Calculated properties

* hydroxylated α-Al2O3(0001), with 15.3 bridging OH per nm², reaction O-H* + O-SiH2I* → (O)2SiH2* + HI (later ligand exchange; following O-H* + SiH2I2 → O-SiH2I* + HI; the grafted Si is bonded to one O of the surface), 1.37 nm² cell: HSE06-D3(BJ)//r2SCAN+rVV10 (remark: r2SCAN+rVV10 missed its lab check on barriers; a lower path may exist; the products lie above the transition state; the saddle covers only part of the step) barrier height 0.67 eV
* (2×1) Si(100) with F on every dimer atom, one each, etch step (*Si)2(*SiF)Si• + CH3F(g) → (*Si)2(*SiF)SiF + CH3(g) (the dangling bond taking F from CH3F), 1.18 nm² supercell: rev-vdW-DF2//r2SCAN+rVV10 (remark: r2SCAN+rVV10 missed its lab check on barriers; a higher saddle may lie on the way; a lower path may exist; a structure isn't fully relaxed; its electronic state is in doubt; semilocal DFT tends to lower or remove radicals' barriers) reaction barrier with respect to the adsorbed reactant 0.50 eV, energy of the transition state relative to the isolated reactants 0.10 eV, reverse barrier from the adsorbed products 0.93 eV, highest overall barrier between any state and a later state, with the desorption step counted 0.50 eV
* Si0.5Ge0.5(100)-(2×1), with one F on each dimer atom, etch step F(g) → F (on the site's own Ge), with none of the surface's bonds parted (the first reaction of F• near the Ge-Ge back bond of (*Ge)2GeF2; once the site has reacted with 1 F2), 1.22 nm² cell: HSE06-D3(BJ)//r2SCAN+rVV10 (remark: this method missed its lab check on barriers; a barrierless path may exist; another bond may react more easily; its electronic state is in doubt; one random arrangement of the alloy; semilocal DFT tends to lower or remove radicals' barriers; the etchant has already bound at the start; the saddle may be that of another motion) Ea from the initial state of the path 0.82 eV, energy of the transition state relative to the isolated reactants -2.29 eV
* H-covered Si(001)-2×1, with one C atom just under the site, reaction Si2H6(g) + H* → SiH3* + SiH4(g) (exchange with a surface group; the molecule's Si atom gives one of its own H atoms to the leaving group, and takes the surface's) at a surface Si atom, 2.36 nm² cell: RPBE//r2SCAN+rVV10 (remark: not checked against measurements) activation energy with respect to the adsorbed reactant 1.61 eV, apparent activation energy (TS relative to the separated reactants) 1.98 eV, reverse barrier from the adsorbed products 1.72 eV, energetic span δE, max(Ej − Ei) with state j after state i, desorption included 1.98 eV